orthorhombic BeSnPAs (I2_12_12_1); DFT-LDA; electron band mass: 0.31 m0
trigonal ZnSiN2 (P3m1); DFT (r2SCAN); electron band mass: 0.26 m0